Relaxed structures from a DFT study of Ru substituting for Al at the Σ5 (210)[001] symmetric tilt grain boundary in CsCl-type NiAl

They can include metastable forms and reference structures, such as a clean host or a free molecule. Learned potentials proposed many of the starting structures, and made any amorphous part.

A slab (Al87Ni88Ru), relaxed in r2SCAN with the first 24 atoms held:
176
Lattice="5.7275 6.4036 0 -5.7275 6.4036 0 0 0 40.62" pbc="T T F"
Ni -2.148 4.039 18.481
Ni 0.717 4.04 18.481
Ni 3.581 4.039 18.481
Ni 0.717 10.443 18.481
Al -0.716 2.218 19.343
Al -3.579 8.622 19.343
Al -0.715 8.622 19.343
Al 2.149 8.622 19.343
Ni -5.011 6.712 19.749
Ni -2.147 6.712 19.749
Ni 0.717 6.712 19.749
Ni 3.58 6.712 19.749
Al -2.148 4.391 20.841
Al 0.717 4.391 20.841
Al 3.581 4.391 20.841
Al 0.717 10.795 20.841
Ni -3.579 6.17 21.699
Ni -0.716 6.17 21.699
Ni 2.149 6.17 21.699
Ni 5.013 6.17 21.699
Al 0.717 1.718 21.979
Al -2.147 8.121 21.979
Al 0.717 8.121 21.979
Al 3.58 8.121 21.979
Al -0.721 1.964 6.5
Al -3.584 8.367 6.5
Al -0.721 8.367 6.5
Al 2.143 8.367 6.5
Ni -5.016 6.615 7.211
Ni -2.153 6.615 7.211
Ni 0.711 6.616 7.211
Ni 3.575 6.615 7.211
Al -3.585 4.707 7.622
Al -0.721 4.707 7.622
Al 2.143 4.707 7.621
Al -0.721 11.11 7.621
Ni -2.153 2.814 8.292
Ni 0.711 2.813 8.292
Ni -2.153 9.217 8.293
Ni 0.711 9.217 8.292
Al -0.72 0.847 9.044
Al -3.584 7.25 9.044
Al -0.72 7.25 9.044
Al 2.144 7.25 9.044
Ni -2.151 5.289 9.628
Ni 0.713 5.289 9.628
Ni 3.577 5.289 9.628
Ni 0.713 11.693 9.629
Al -0.719 3.385 10.254
Al 2.145 3.385 10.254
Al -0.719 9.788 10.254
Al 2.145 9.788 10.254
Ni 0.713 1.474 10.949
Ni -2.151 7.878 10.949
Ni 0.713 7.878 10.949
Ni 3.577 7.878 10.949
Al -3.582 5.946 11.555
Al -0.718 5.946 11.555
Al 2.146 5.946 11.555
Al 5.009 5.946 11.555
Ni -2.15 4.028 12.177
Ni 0.714 4.029 12.177
Ni 3.578 4.028 12.177
Ni 0.714 10.432 12.177
Al -0.718 2.105 12.848
Al -3.581 8.508 12.848
Al -0.718 8.508 12.848
Al 2.146 8.508 12.848
Ni -5.012 6.574 13.493
Ni -2.149 6.574 13.493
Ni 0.715 6.574 13.493
Ni 3.579 6.574 13.493
Al -3.58 4.658 14.11
Al -0.717 4.658 14.11
Al 2.147 4.658 14.11
Al -0.717 11.061 14.11
Ni -2.148 2.729 14.761
Ni 0.716 2.729 14.76
Ni -2.148 9.133 14.761
Ni 0.716 9.132 14.76
Al -0.716 0.828 15.415
Al -3.58 7.231 15.415
Al -0.716 7.231 15.415
Al 2.148 7.231 15.415
Ni -2.148 5.319 16.038
Ni 0.716 5.319 16.038
Ni 3.58 5.318 16.038
Ni 0.716 11.722 16.038
Al -0.716 3.388 16.643
Al 2.148 3.388 16.643
Al -0.715 9.791 16.643
Al 2.148 9.791 16.643
Ni 0.716 1.502 17.355
Ni -2.147 7.905 17.355
Ni 0.716 7.905 17.355
Ni 3.58 7.905 17.354
Al -3.579 5.962 17.974
Al -0.716 5.962 17.974
Al 2.148 5.962 17.974
Al 5.012 5.962 17.974
Ni -0.715 3.609 22.73
Ni 2.149 3.611 22.731
Ni -0.714 10.015 22.73
Ni 2.15 10.012 22.73
Al -2.147 5.534 23.486
Al 0.713 5.535 23.484
Al 3.581 5.535 23.483
Al 0.721 11.939 23.484
Ni -0.713 1.115 24.009
Ni -3.576 7.521 24.011
Ni -0.719 7.522 24.011
Ni 2.146 7.518 24.01
Al -2.147 2.989 24.671
Al 0.718 2.991 24.672
Al -2.147 9.396 24.674
Al 0.715 9.394 24.672
Ni -3.577 4.883 25.37
Ni -0.718 4.883 25.37
Ni 2.144 4.892 25.362
Ni -0.711 11.295 25.363
Al 3.58 6.834 25.947
Al -5.001 6.832 25.953
Al -2.148 6.83 25.961
Al 0.705 6.832 25.953
Ni -0.711 2.331 26.581
Ni -3.578 8.741 26.59
Ni -0.718 8.741 26.59
Ni 2.143 8.735 26.581
Al -2.148 4.248 27.277
Al 0.716 4.253 27.274
Al 3.579 4.257 27.261
Al 0.715 10.656 27.275
Ni -3.575 6.181 27.897
Ni -0.722 6.182 27.896
Ni 2.141 6.203 27.861
Ni 5.018 6.203 27.861
Al 0.723 1.706 28.522
Al -2.149 8.107 28.524
Al 0.707 8.11 28.522
Al 3.579 8.119 28.51
Ni -0.71 3.607 29.207
Ni 2.162 3.613 29.197
Ni -0.732 10.016 29.197
Ni 2.141 10.01 29.207
Al -2.149 5.524 29.831
Al 0.715 5.548 29.796
Al 3.579 5.567 29.754
Al 0.714 11.951 29.797
Ni -0.729 1.081 30.426
Ni -3.566 7.453 30.435
Ni -0.732 7.454 30.435
Ni 2.158 7.485 30.425
Al -2.149 2.988 31.142
Al 0.746 2.981 31.132
Al 0.684 9.384 31.132
Al -2.15 9.392 31.18
Ni 2.181 4.95 31.636
Ni -0.752 11.352 31.637
Ni -3.616 4.885 31.736
Ni -0.682 4.885 31.736
Al -5.028 6.868 32.34
Al 0.729 6.868 32.341
Al -2.149 6.816 32.391
Al 3.579 6.871 32.406
Ni -0.68 2.41 33.011
Ni -3.548 8.707 33.045
Ni -0.751 8.709 33.043
Ni 2.11 8.813 33.012
Ru 3.576 4.378 33.632
Al -2.149 4.271 33.706
Al 0.879 4.272 33.721
Al 0.55 10.676 33.721
Ni -3.652 6.135 34.099
Ni -0.647 6.135 34.099
Ni 2.095 6.329 34.164
Ni 5.063 6.33 34.164

A slab (Al87Ni88Ru), relaxed in r2SCAN with the first 24 atoms held:
176
Lattice="5.7275 6.4036 0 -5.7275 6.4036 0 0 0 40.62" pbc="T T F"
Ni -2.148 4.039 18.481
Ni 0.717 4.04 18.481
Ni 3.581 4.039 18.481
Ni 0.717 10.443 18.481
Al -0.716 2.218 19.343
Al -3.579 8.622 19.343
Al -0.715 8.622 19.343
Al 2.149 8.622 19.343
Ni -5.011 6.712 19.749
Ni -2.147 6.712 19.749
Ni 0.717 6.712 19.749
Ni 3.58 6.712 19.749
Al -2.148 4.391 20.841
Al 0.717 4.391 20.841
Al 3.581 4.391 20.841
Al 0.717 10.795 20.841
Ni -3.579 6.17 21.699
Ni -0.716 6.17 21.699
Ni 2.149 6.17 21.699
Ni 5.013 6.17 21.699
Al 0.717 1.718 21.979
Al -2.147 8.121 21.979
Al 0.717 8.121 21.979
Al 3.58 8.121 21.979
Al -0.721 1.967 6.498
Al -3.585 8.371 6.498
Al -0.721 8.371 6.498
Al 2.143 8.371 6.498
Ni -5.017 6.619 7.208
Ni -2.153 6.619 7.208
Ni 0.711 6.619 7.208
Ni 3.575 6.619 7.208
Al -3.585 4.71 7.619
Al -0.721 4.71 7.619
Al 2.143 4.71 7.619
Al -0.721 11.114 7.619
Ni -2.153 2.817 8.289
Ni 0.711 2.817 8.29
Ni -2.153 9.22 8.289
Ni 0.71 9.221 8.289
Al -0.72 0.85 9.041
Al -3.584 7.253 9.041
Al -0.72 7.253 9.041
Al 2.143 7.253 9.041
Ni -2.152 5.292 9.626
Ni 0.712 5.292 9.626
Ni 3.576 5.292 9.626
Ni 0.712 11.696 9.626
Al -0.719 3.387 10.252
Al 2.144 3.387 10.252
Al -0.719 9.79 10.251
Al 2.144 9.79 10.251
Ni 0.712 1.476 10.947
Ni -2.151 7.88 10.947
Ni 0.712 7.88 10.947
Ni 3.576 7.88 10.947
Al -3.582 5.948 11.553
Al -0.719 5.948 11.553
Al 2.145 5.948 11.553
Al 5.009 5.948 11.553
Ni -2.15 4.03 12.175
Ni 0.714 4.03 12.175
Ni 3.578 4.03 12.175
Ni 0.714 10.434 12.175
Al -0.718 2.106 12.847
Al -3.582 8.51 12.847
Al -0.718 8.51 12.847
Al 2.146 8.51 12.847
Ni -5.013 6.575 13.492
Ni -2.149 6.575 13.491
Ni 0.715 6.575 13.492
Ni 3.579 6.576 13.492
Al -3.581 4.659 14.109
Al -0.717 4.659 14.109
Al 2.147 4.659 14.109
Al -0.717 11.063 14.109
Ni -2.148 2.73 14.759
Ni 0.715 2.73 14.759
Ni -2.148 9.133 14.759
Ni 0.716 9.134 14.76
Al -0.716 0.829 15.414
Al -3.58 7.232 15.414
Al -0.716 7.232 15.414
Al 2.148 7.232 15.414
Ni -2.148 5.319 16.037
Ni 0.716 5.319 16.037
Ni 3.58 5.32 16.037
Ni 0.716 11.723 16.037
Al -0.716 3.388 16.643
Al 2.148 3.388 16.643
Al -0.716 9.792 16.643
Al 2.148 9.792 16.643
Ni 0.716 1.502 17.354
Ni -2.148 7.905 17.353
Ni 0.716 7.905 17.354
Ni 3.58 7.905 17.354
Al -3.579 5.962 17.973
Al -0.715 5.962 17.973
Al 2.148 5.962 17.973
Al 5.012 5.962 17.973
Ni -0.716 3.61 22.73
Ni 2.148 3.61 22.73
Ni -0.714 10.013 22.73
Ni 2.151 10.014 22.731
Al -2.147 5.535 23.486
Al 0.715 5.536 23.485
Al 3.581 5.537 23.483
Al 0.718 11.939 23.485
Ni -0.717 1.116 24.013
Ni -3.582 7.519 24.01
Ni -0.713 7.519 24.01
Ni 2.149 7.52 24.013
Al -2.148 2.992 24.679
Al 0.711 2.991 24.672
Al -2.147 9.393 24.667
Al 0.722 9.394 24.672
Ni -3.582 4.894 25.374
Ni -0.714 4.893 25.374
Ni 2.149 4.885 25.36
Ni -0.717 11.288 25.359
Al -5.017 6.831 25.958
Al -2.148 6.832 25.952
Al 0.72 6.832 25.958
Al 3.579 6.83 25.957
Ni -0.719 2.333 26.599
Ni -3.582 8.739 26.574
Ni -0.715 8.739 26.574
Ni 2.149 8.737 26.6
Al -2.149 4.257 27.277
Al 0.719 4.253 27.27
Al 3.579 4.254 27.265
Al 0.711 10.657 27.27
Ni -3.579 6.186 27.88
Ni -0.72 6.187 27.88
Ni 2.153 6.185 27.889
Ni 5.004 6.185 27.889
Al 0.708 1.71 28.515
Al -2.149 8.112 28.503
Al 0.72 8.114 28.516
Al 3.578 8.104 28.534
Ni -0.721 3.617 29.189
Ni 2.159 3.622 29.195
Ni -0.731 10.025 29.196
Ni 2.15 10.021 29.189
Al 0.717 5.543 29.799
Al 3.577 5.547 29.817
Al 0.71 11.947 29.8
Al -2.15 5.576 29.851
Ni -3.609 7.48 30.373
Ni -0.691 7.479 30.374
Ni -0.711 1.055 30.458
Ni 2.139 7.459 30.458
Al -2.15 2.976 31.115
Al 0.733 2.988 31.133
Al 0.694 9.391 31.133
Al -2.15 9.337 31.151
Ni -3.603 4.877 31.683
Ni -0.697 4.877 31.683
Ni 2.15 4.932 31.71
Ni -0.723 11.336 31.71
Al -4.916 6.889 32.375
Ru -2.15 6.859 32.425
Al 0.616 6.89 32.376
Al 3.577 6.88 32.396
Ni -0.715 2.382 32.986
Ni 2.142 8.786 32.986
Ni 2.18 2.451 33.061
Ni -0.754 8.855 33.061
Al -2.15 4.313 33.668
Al 0.707 4.281 33.731
Al 3.577 4.359 33.724
Al 0.721 10.685 33.731
Ni 2.082 6.233 34.108
Ni 5.073 6.233 34.106
Ni -3.612 6.168 34.216
Ni -0.688 6.167 34.216

A slab (Al87Ni88Ru, net moment 3.8 μB), relaxed in r2SCAN with the first 24 atoms held:
176
Lattice="5.7275 6.4036 0 -5.7275 6.4036 0 0 0 40.62" pbc="T T F"
Ni -2.148 4.039 18.481
Ni 0.717 4.04 18.481
Ni 3.581 4.039 18.481
Ni 0.717 10.443 18.481
Al -0.716 2.218 19.343
Al -3.579 8.622 19.343
Al -0.715 8.622 19.343
Al 2.149 8.622 19.343
Ni -5.011 6.712 19.749
Ni -2.147 6.712 19.749
Ni 0.717 6.712 19.749
Ni 3.58 6.712 19.749
Al -2.148 4.391 20.841
Al 0.717 4.391 20.841
Al 3.581 4.391 20.841
Al 0.717 10.795 20.841
Ni -3.579 6.17 21.699
Ni -0.716 6.17 21.699
Ni 2.149 6.17 21.699
Ni 5.013 6.17 21.699
Al 0.717 1.718 21.979
Al -2.147 8.121 21.979
Al 0.717 8.121 21.979
Al 3.58 8.121 21.979
Al -0.721 1.965 6.499
Al -3.585 8.369 6.499
Al -0.721 8.369 6.499
Al 2.142 8.369 6.499
Ni -5.017 6.617 7.209
Ni -2.153 6.617 7.209
Ni 0.711 6.617 7.209
Ni 3.575 6.617 7.209
Al -3.585 4.708 7.62
Al -0.721 4.708 7.62
Al 2.142 4.708 7.62
Al -0.721 11.112 7.62
Ni -2.153 2.815 8.291
Ni 0.71 2.815 8.291
Ni -2.153 9.219 8.291
Ni 0.71 9.219 8.291
Al -0.721 0.848 9.042
Al -3.584 7.252 9.042
Al -0.721 7.252 9.042
Al 2.143 7.252 9.042
Ni -2.152 5.291 9.627
Ni 0.712 5.291 9.627
Ni 3.576 5.291 9.627
Ni 0.712 11.694 9.627
Al -0.719 3.386 10.252
Al 2.144 3.386 10.252
Al -0.719 9.789 10.252
Al 2.144 9.789 10.252
Ni 0.712 1.475 10.948
Ni -2.151 7.879 10.948
Ni 0.712 7.879 10.948
Ni 3.576 7.879 10.948
Al -3.582 5.947 11.554
Al -0.719 5.947 11.554
Al 2.145 5.947 11.554
Al 5.009 5.947 11.554
Ni -2.15 4.029 12.176
Ni 0.714 4.029 12.176
Ni 3.578 4.029 12.176
Ni 0.714 10.433 12.176
Al -0.718 2.105 12.847
Al -3.582 8.509 12.847
Al -0.718 8.509 12.847
Al 2.146 8.509 12.847
Ni -5.013 6.575 13.492
Ni -2.149 6.575 13.492
Ni 0.715 6.575 13.492
Ni 3.579 6.575 13.492
Al -3.581 4.658 14.109
Al -0.717 4.658 14.109
Al 2.147 4.658 14.109
Al -0.717 11.062 14.109
Ni -2.148 2.729 14.76
Ni 0.715 2.729 14.76
Ni -2.148 9.133 14.76
Ni 0.715 9.133 14.759
Al -0.716 0.828 15.415
Al -3.58 7.232 15.414
Al -0.716 7.232 15.414
Al 2.147 7.232 15.414
Ni -2.148 5.319 16.037
Ni 0.716 5.319 16.038
Ni 3.58 5.319 16.038
Ni 0.716 11.722 16.038
Al -0.716 3.388 16.643
Al 2.148 3.388 16.643
Al -0.715 9.791 16.643
Al 2.148 9.791 16.643
Ni 0.716 1.502 17.354
Ni -2.148 7.905 17.354
Ni 0.716 7.905 17.354
Ni 3.58 7.905 17.354
Al -3.579 5.962 17.973
Al -0.716 5.962 17.974
Al 2.148 5.962 17.973
Al 5.012 5.962 17.974
Ni -0.715 3.608 22.73
Ni 2.148 3.61 22.731
Ni -0.714 10.014 22.73
Ni 2.15 10.012 22.73
Al -2.147 5.534 23.486
Al 0.715 5.535 23.484
Al 3.581 5.534 23.484
Al 0.719 11.938 23.484
Ni -0.716 1.114 24.011
Ni -3.579 7.519 24.013
Ni -0.716 7.519 24.013
Ni 2.148 7.517 24.011
Al -2.148 2.99 24.673
Al 0.715 2.99 24.672
Al -2.148 9.393 24.673
Al 0.717 9.393 24.672
Ni -3.579 4.886 25.369
Ni -0.717 4.887 25.369
Ni 2.146 4.888 25.362
Ni -0.714 11.291 25.362
Al -5.009 6.83 25.957
Al -2.149 6.83 25.961
Al 0.712 6.83 25.957
Al 3.579 6.831 25.954
Ni -0.716 2.332 26.585
Ni -3.583 8.738 26.585
Ni -0.715 8.737 26.585
Ni 2.147 8.735 26.585
Al -2.149 4.253 27.274
Al 0.716 4.255 27.273
Al 3.579 4.256 27.264
Al 0.714 10.658 27.273
Ni -3.582 6.188 27.896
Ni -0.716 6.189 27.896
Ni 2.147 6.195 27.88
Ni 5.01 6.195 27.88
Al 0.714 1.708 28.522
Al -2.15 8.113 28.514
Al 0.715 8.112 28.522
Al 3.578 8.116 28.519
Ni -0.715 3.616 29.2
Ni 2.154 3.619 29.193
Ni -0.727 10.022 29.193
Ni 2.144 10.02 29.2
Al -2.15 5.535 29.82
Al 0.72 5.546 29.81
Al 3.577 5.554 29.792
Al 0.706 11.949 29.81
Ni -0.732 1.069 30.439
Ni -3.572 7.464 30.421
Ni -0.728 7.464 30.421
Ni 2.159 7.473 30.439
Al -2.151 2.988 31.135
Al 0.727 2.987 31.117
Al -2.151 9.394 31.137
Al 0.7 9.391 31.118
Ni -3.6 4.894 31.724
Ni -0.701 4.894 31.723
Ni 2.164 4.928 31.705
Ni -0.738 11.331 31.706
Al -4.996 6.88 32.337
Al 0.695 6.88 32.337
Al -2.15 6.848 32.372
Al 3.577 6.878 32.416
Ni -0.689 2.39 32.998
Ni -3.562 8.765 33.008
Ni -0.739 8.765 33.008
Ni 2.115 8.793 32.999
Al -2.15 4.26 33.713
Al 0.778 4.259 33.743
Ru 3.576 4.375 33.731
Al 0.648 10.662 33.742
Ni -3.605 6.165 34.109
Ni -0.696 6.165 34.109
Ni 2.044 6.283 34.15
Ni 5.11 6.283 34.15
